Simulation summary

At the DFT-r2SCAN level, Ba2Zn3 (R-3m) (on the lattice of Ba2Au3) shows a resistivity times mean free path, ρλ (along c) of 34.47 10⁻¹⁶ Ω m².
At the AM05 level, HfPt2 (Cmcm) shows a volume of 16.5 Å³ per atom.